Calculated properties

We ran r²SCAN+rVV10 on H2O adsorbed on the clean m-ZrO2(-111) surface (coverage 0.75 per nm², reacted: split into OH (on Zr) and H (on O), 1 O-H bond opened) (remark: other products may be lower) and found that its energy change on reactive adsorption of the gas-phase molecule (negative if exothermic) is -1.52 eV.
We ran HSE06 (partly with r²SCAN force constants) + T-matrix and Boltzmann transport on Al on Si's site in beta-Si3N4 (space group P63/m) (charge -1, no free-carrier scattering, 1e20 defects/cm³) (remark: the same calculation in r2SCAN missed its lab check on dopants that give free carriers; the defect's scattering is probably a little low; this method makes the pure crystal's conductivity far too high) and found that its in-plane (⊥ c) lattice thermal conductivity at room temperature is 118 W/(m K) and its lattice thermal conductivity along the c axis at room temperature is 251 W/(m K).
We ran RPBE//r²SCAN+rVV10 on the removal of one surface atom as CuCl2(g) on Cl/Cu(111) with 13.7 Cl atoms nm⁻² adsorbed on the originally clean surface (lateral cell area of 0.66 nm²) (remark: not checked against measurements; a rebuilt layer, which a real surface needn't reach; an upper bound) and found that its E_removal (easiest site found, any ligands from the surface) is 0.99 eV.
When CH2 adsorbed on Mo(321) is calculated with rev-vdW-DF2 (remark: this method missed its lab check), the formation energy w.r.t. CH4(g) + H2(g) is 0.33 eV.
When a Zn atom (bonded to 5 O at 1.95 to 2.23 Å) in amorphous ternary oxide containing gallium and zinc in a mole ratio of 1 to 1 (quenched sample no. 1, free of defects) is calculated with LAK on r²SCAN geometries (remark: such values missed their lab check; a learned potential made the glass), the QCC C_Q for Zn-67 is 13.8 MHz.
We ran r2SCAN meta-GGA on near-interface oxygen vacancy in a-Al2O3/a-InGaZnO4 (6.4 Å into the amorphous InGaZnO4 from interface 1, total charge 0, reaction: the O vacancy + H2 → 2 H on its cations) (remark: one path at one site in one model; an end point may not be fully relaxed; the path dips below its end; not checked against measurements) and found that its energy of reaction (final minus initial state) is 0.60 eV.
We ran r2SCAN meta-GGA on Mg in an interstitial position in HfZrO4 (space group #4) (ordered alloy) and found that its net atomic charge of Mg from Bader analysis, defect charge state +2 is 1.72 e and its net atomic charge of Mg from Bader analysis, defect charge state 0 is 1.70 e.
We ran HSE06 on r²SCAN geometries on an O atom (bonded to 2 In, 1 Ga and 1 Zn; 2.68 Å from the defect) at interstitial H (charge -1; as H on metal; nearest metals Zn at 1.6 Å, Ga at 1.8 Å, Ga at 2.7 Å, In at 3.1 Å and Ga at 3.3 Å) in InGaZnO4 (amorphous) (remark: such values missed their lab check; a learned potential made the glass; usually not the lowest form at this charge) and found that its NQCC C_Q for ¹⁷O is -3.24 MHz.
We ran DFT (PBEsol) on the band of the antisymmetric deformation of SiH3 bonded to Si (2 modes per cell) at the reacting site after the step SiH4(g) → SiH3* + H* (at the two atoms of one dimer (bare Si and bare Si)) on clean Si(001)-(2×1) surface (lateral cell size 2.4 nm²) (remark: the product may have lower forms) and found that its intensity-weighted band center in the harmonic approximation is 889 cm^-1.
When the reaction MoCl5(NCO)(g) → MoCl4(NCO)(g) + Cl(g) is calculated with r²SCAN-D4//ωB97X-D3(BJ) (remark: not checked against measurements), the energy required to break the bond at T = 0 K is 1.81 eV.
When a full inhibitor layer of benzenethiol (bound by PhSH → C6H5* + S* + ½ H2) on bare W(110) (1.48 nm² cell, 2.0 molecules per nm²) is calculated with optB88-vdW//r²SCAN+rVV10 (remark: r2SCAN+rVV10 missed its lab check on layers' densities and losses; the first product reacted further; this form may be reached only by further steps), the mean reaction energy per molecule is -4.88 eV and the reaction energy of putting back the most weakly held molecule is -4.29 eV.
We ran r²SCAN+rVV10 with HSE06 band edges on Be on In's site in zinc-blende InP (space group F-43m) (with the pure elements as reservoirs) (remark: not checked against measurements) and found that its defect formation energy at mid-gap is 0.59 eV and its most stable charge state with the Fermi level at midgap is -1 e.
We ran HSE06 hybrid DFT on Cu3Sn (space group P63/mmc) (r2SCAN structure) and found that its ρ₀λ product along a (constant mean free path approximation) is 10.1 ×10⁻¹⁶ Ω m², its ρ₀λ product along c (constant mean free path approximation) is 9.84 ×10⁻¹⁶ Ω m² and its ρ×λ figure of merit (constant mean free path, from the isotropic average of the conductivity tensor) is 10.0 ×10⁻¹⁶ Ω m².
When an isolated neutral Si–Ge atom pair (lowest-energy spin-unrestricted solution found) is calculated with scalar-relativistic r²SCAN, the expectation value of the S² operator with the atoms 1.1 Å apart is 0.00, the expectation value of the S² operator with the atoms 1.2 Å apart is 0.00, the expectation value of the S² operator with the atoms 1.3 Å apart is 0.00, the expectation value of the S² operator with the atoms 1.4 Å apart is 0.00, the expectation value of the S² operator with the atoms 1.5 Å apart is 0.00 and the expectation value of the S² operator with the atoms 1.6 Å apart is 0.00.
We ran r²SCAN+rVV10 on 12.5% Ce-substituted polar orthorhombic HfO2 (Pca21) with layer-by-layer dopant filling of adjacent cation planes normal to b (cell and ions relaxed to zero stress, Hf28Ce4O64 cell, single-domain state, 1 along the long axis, 3 along P measured from the fluorite phase) (remark: not checked against measurements) and found that its stiffness coefficient C11 is 377 GPa, its stiffness coefficient C22 is 400 GPa, its stiffness coefficient C33 is 386 GPa, its stiffness coefficient C23 is 138 GPa, its stiffness coefficient C13 is 122 GPa and its stiffness coefficient C12 is 151 GPa.
When Rh in an interstitial position in monoclinic HfO2 (total spin moment of 1 μB in the 0 charge state and 0 μB in the -1 charge state) is calculated with HSE06 hybrid DFT (remark: one charge is never the lowest (negative U); such values missed their lab check), the ΔE_rel at q = 0, initial geometry q = -1 is 1.20 eV and the ΔE_rel at q = -1, initial geometry q = 0 is 1.89 eV.